First-principles data

Q: What does r2SCAN meta-GGA give for a vacancy on the Ga site near the interface of Si$_3$N$_4$ on both polar surfaces of Al$_{0.25}$Ga$_{0.75}$N (d = 0.7 Å from interface 1 on the Al$_{0.25}$Ga$_{0.75}$N side, metal-polar Al$_{0.25}$Ga$_{0.75}$N (0001) contacting Si$_3$N$_4$, 4×N coordination) (remark: one site in one model; a metastable level in HSE06; the same calculation in HSE06 missed its lab check)?
A: The trap energy E$_T$ − E$_V$ for the 0/-1 transition, with respect to the Al$_{0.25}$Ga$_{0.75}$N valence band is 1.20 eV.

Q: What does TASK give for the N_O defect near the Al$_2$O$_3$-on-Al$_{0.25}$Ga$_{0.75}$N(0001) interface (depth 2.8 Å in a-Al$_2$O$_3$ from interface 1 with the Ga face (0001) of Al$_{0.25}$Ga$_{0.75}$N, site with 4 Al neighbours) (remark: one site in one model; a metastable level in HSE06; the glass itself may hold the carrier; the same calculation in HSE06 missed its lab check)?
A: The trap energy E$_T$ − E$_V$ for the 0/-1 transition, with respect to the Al$_{0.25}$Ga$_{0.75}$N valence band is 0.20 eV.

Task: estimate the HISS result for interstitial O at the interfaces of SiO$_2$ on both polar surfaces of Al$_{0.25}$Ga$_{0.75}$N (5.1 Å into the Al0.25Ga0.75N from interface 2, the N face, (000-1), of Al0.25Ga0.75N against SiO2, bonded to 2 Al + 2 Ga at charge +2, bonded to 3 Al at charge -2) (remark: one site in one model; includes a wider rearrangement of the stack; the defect moves or rebonds away from this site; the same calculation in HSE06 missed its lab check).
Answer: trap energy E$_T$ − E$_V$ for the +2/+1 transition, with respect to the Al$_{0.25}$Ga$_{0.75}$N valence band 1.46 eV and trap energy E$_T$ − E$_V$ for the +1/0 transition, with respect to the Al$_{0.25}$Ga$_{0.75}$N valence band 2.03 eV